Simulation summary

Compound & System & Method & Remark & Result \\
\hline
SiFI adsorbed on the (10-12) facet of TaSi2 with Si as the terminating layer & - & rev-vdW-DF2 & this method missed its lab check & E_f (vs. HF(g), SiH4(g), HI(g), H2(g)) -2.53 eV \\
Zn(C2H5)/Ir(111) & - & optB88-vdW//rev-vdW-DF2 & the same calculation in rev-vdW-DF2 missed its lab check & formation energy referenced to solid Zn and gas-phase CH4 and H2 0.33 eV \\
CHCCHCHCO/Mo(110) & - & optB88-vdW//rev-vdW-DF2 & the same calculation in rev-vdW-DF2 missed its lab check & formation energy relative to CH4(g), H2O(g) and H2(g) 3.03 eV \\
atomic C adsorbed on Rh(111) & - & RPBE//rev-vdW-DF2 & the same calculation in rev-vdW-DF2 missed its lab check & formation energy w.r.t. CH4(g) + H2(g) 1.76 eV \\
O-site N in amorphous In-Ga mixed oxide ([In]:[Ga] = 3:1) & on O site, pre-defect bond distances 1.85 Å to Ga and 2.17/2.31/2.32 Å to In, EC − EF = 0, w.r.t. ½N2 and ½O2 & DD-PBE0 & a learned potential made the glass; not checked against measurements, and a related check on crystals missed; a single hole may be bound too weakly; one site in one model; includes a lasting rearrangement of the glass & E_form, charge state 0 4.58 eV \\
SiH2OC(CH3)(CHC(CH3)(O)) adsorbed on the Pt (111) facet & - & r2SCAN+rVV10//rev-vdW-DF2 & the same calculation in rev-vdW-DF2 missed its lab check; some starts fell apart, so it may be short-lived & E_f (vs. CH4(g), H2O(g), SiH4(g), H2(g)) 2.63 eV \\
SiClCH3 adspecies on the Si-terminated (011) surface of PtSi (cell axes b < a < c) & - & optB88-vdW//rev-vdW-DF2 & the same calculation in rev-vdW-DF2 missed its lab check & E_f (vs. CH4(g), SiH4(g), HCl(g), H2(g)) -1.33 eV \\
CHOH adsorbed on the Al/Ni termination of NiAl(110) & - & r2SCAN+rVV10//rev-vdW-DF2 & the same calculation in rev-vdW-DF2 missed its lab check & formation energy relative to CH4(g), H2O(g) and H2(g) 1.98 eV \\
cyclo[CH2CH2CH2CH2CH2CH] adsorbed on Co(0001) & - & rev-vdW-DF2 & this method missed its lab check & formation energy w.r.t. CH4(g) + H2(g) 4.03 eV \\
interstitial O2 in amorphous In-Zn-O (In:Zn = 2:1) & next to a void, where at charge 0 it settles as triplet-state O2, both O atoms lacking metal bonds, Fermi level at the bottom of the conduction band, O2 gas as the reference state & DD-PBE0 & a learned potential made the glass; not checked against measurements, and a related check on crystals missed; without dispersion; one site in one model & E_form, charge state 0 1.55 eV; E_form, charge state -1 0.46 eV; E_form, charge state -2 -0.03 eV \\
extra H atom at an interstitial site near the amorphous Al2O3/amorphous InGaZn4O7 interface & 0.8 Å from interface 1 in a-Al2O3, bonded to 1 O for q = +1 and to 1 Ga for q = -1, EF at the VBM of a-InGaZn4O7, relative to H2 molecules & HISS & one site in one model; includes a wider rearrangement of the stack; not checked against measurements & E_form(q = -1) 3.84 eV \\
CH3C(CH)CC(CH2)CH3/Ru(10-11) & - & rev-vdW-DF2 & this method missed its lab check & formation energy w.r.t. CH4(g) + H2(g) 4.13 eV \\